Simulation summary

When orthorhombic TiCe2B5 [#51] is calculated with PBE, the mean atomic volume is 12.2 Å^3/atom.